First-principles data

* Ti₃SiC₂ (No. 194), Be in an interstitial position (Beᵢ): r²SCAN (remark: not checked against measurements) solution energy (against bulk Be) 0.37 eV
* HfC (No. 225), Os in an interstitial position (Osᵢ): RPBE on r2SCAN geometries (remark: not checked against measurements) solution energy (against bulk Os) 9.09 eV
* ZrC (No. 225), Y replacing Zr (Y_Zr): PBEsol on r2SCAN geometries (remark: not checked against measurements) solution energy (against bulk Y and bulk Zr) 1.82 eV
* WSi₂ (No. 139), Re replacing Si (Re_Si): optB86b-vdW on r2SCAN geometries (remark: not checked against measurements; may not be converged with the cell's size) solution energy (against bulk Re and bulk Si) 3.91 eV
* Ru₂Al₃ (No. 139), Co replacing Ru (Co_Ru), element-rich limits at μi = μi(pure element) or where a vacancy formation energy reaches zero, other compounds neglected: r²SCAN (remark: not checked against measurements) solution energy (Ru-rich, Co from bulk Co) 0.78 eV, solution energy (Al-rich, Co from bulk Co) -1.14 eV
* MoSi2 (I4/mmm), Pd on Si's site: PBEsol on r2SCAN geometries (remark: not checked against measurements; may not be converged with the cell's size) solution energy (against bulk Pd and bulk Si) 2.19 eV
* added Pt atom in a-SiN:H (H content 20 at.%), charge 0 e, most stable site in each amorphous cell, cell-averaged: HSE06 on r2SCAN geometries (remark: not checked against measurements; the glass is a bond-switching model; the glass settled further in some cells) solution energy (against a free Pt atom) -4.74 eV
* MoN (Pnma), Br trapped at a vacancy of Mo, Br next to 5 Mo and 6 N, host N displaced off the lattice sites, including the vacancy's formation, Br taken from HBr with release of H2, removed Mo referred to the pure element: r²SCAN (remark: not checked against measurements; the defect's cell may have distorted, which slightly raises its energy; the small cell strains the trapped impurity, raising its energy) solution energy (without zero-point energy) 7.00 eV, solution energy (with zero-point energy) 7.02 eV